[HSE06 on r2SCAN geometries] hydroxylated monoclinic HfO2(-111), with 2.3 terminal OH, 2.3 bridging OH and 2.3 H2O per nm², recoil ejection of Hf from the surface, 1.31 nm² slab at 0 K, Hf launched along the outward normal from 2.31 Å below the top atom, 6 bonds to substrate O (remark: not checked against measurements): rigid dissociation energy for loss of neutral Hf (no atoms relaxed) = 24.78 eV